According to r2SCAN, Ca2Ir4ZnSi3 (space group P-4m2) (on the lattice of Ca2Ir4ZnGe3) has an elastic stiffness constant C33 of 180.2 GPa, an elastic stiffness constant C44 of 47.12 GPa, a Voigt-Reuss-Hill Poisson ratio ν_VRH of 0.313, an isotropic aggregate V_P of 4.572 km/s, an aggregate shear-wave velocity V_S of 2.385 km/s and a Debye temperature from elastic constants of 304.1 K.

At the PBEsol level, BaV4O6 (space group P4/mmm) shows an elastic stiffness constant C33 of 341.5 GPa, an elastic stiffness constant C44 of 124.0 GPa, a Voigt-Reuss-Hill Poisson ratio ν_VRH of 0.234, an isotropic aggregate V_P of 8.064 km/s, an aggregate shear-wave velocity V_S of 4.750 km/s and a Debye temperature from elastic constants of 710.6 K.

At the r2SCAN level, KB2SbO6 (space group R-3) shows an elastic stiffness constant C33 of 58.70 GPa, an elastic stiffness constant C44 of 21.94 GPa, a Voigt-Reuss-Hill Poisson ratio ν_VRH of 0.252, an isotropic aggregate V_P of 5.690 km/s, an aggregate shear-wave velocity V_S of 3.277 km/s and a Debye temperature from elastic constants of 466.1 K.

According to rev-vdW-DF2, ZnP2 (space group R3m) (on the lattice of HgP2) has an elastic stiffness constant C33 of 11.64 GPa, an elastic stiffness constant C44 of 1.68 GPa and a Voigt-Reuss-Hill Poisson ratio ν_VRH of 0.208.

According to LDA, AuAg4 (space group I4/m) has an elastic stiffness constant C33 of 181.5 GPa, an elastic stiffness constant C44 of 65.03 GPa, a Voigt-Reuss-Hill Poisson ratio ν_VRH of 0.382, an isotropic aggregate V_P of 4.041 km/s, an aggregate shear-wave velocity V_S of 1.764 km/s and a Debye temperature from elastic constants of 234.8 K.

At the PBEsol level, Zr2V2C3N (space group R-3m) (on the lattice of Ti2V2C3N) shows an elastic stiffness constant C33 of 675.6 GPa, an elastic stiffness constant C44 of 329.7 GPa, a Voigt-Reuss-Hill Poisson ratio ν_VRH of 0.287, an isotropic aggregate V_P of 10.17 km/s, an aggregate shear-wave velocity V_S of 5.555 km/s and a Debye temperature from elastic constants of 882.2 K.

At the r2SCAN+rVV10 level, SbI3 (space group P-31m) (on the lattice of RuI3) shows an elastic stiffness constant C33 of 83.52 GPa, an elastic stiffness constant C44 of 23.83 GPa and a Voigt-Reuss-Hill Poisson ratio ν_VRH of 0.337.

At the r2SCAN level, Pb3F4Br2 (space group P-3m1) shows an elastic stiffness constant C33 of 24.82 GPa and an elastic stiffness constant C44 of 6.22 GPa.

According to AM05, α-YSF (space group P4/nmm) has an elastic stiffness constant C33 of 188.2 GPa, an elastic stiffness constant C44 of 60.34 GPa, a Voigt-Reuss-Hill Poisson ratio ν_VRH of 0.269, an isotropic aggregate V_P of 6.365 km/s, an aggregate shear-wave velocity V_S of 3.577 km/s and a Debye temperature from elastic constants of 472.0 K.

According to PBEsol, Lu2Pt5Si2 (space group P4/mmm) has an elastic stiffness constant C33 of 298.3 GPa, an elastic stiffness constant C44 of 90.95 GPa, a Voigt-Reuss-Hill Poisson ratio ν_VRH of 0.334, an isotropic aggregate V_P of 4.232 km/s, an aggregate shear-wave velocity V_S of 2.113 km/s and a Debye temperature from elastic constants of 277.9 K.

According to GFN1-xTB (tight binding), W4S2Se5Te (space group P3m1) has an elastic stiffness constant C33 of 99.33 GPa, an elastic stiffness constant C44 of 20.03 GPa and a Voigt-Reuss-Hill Poisson ratio ν_VRH of 0.210.

According to r2SCAN, Ti5Ru3 (space group P4/mmm) has an elastic stiffness constant C33 of 311.8 GPa, an elastic stiffness constant C44 of 85.80 GPa, a Voigt-Reuss-Hill Poisson ratio ν_VRH of 0.279, an isotropic aggregate V_P of 6.493 km/s, an aggregate shear-wave velocity V_S of 3.597 km/s and a Debye temperature from elastic constants of 484.3 K.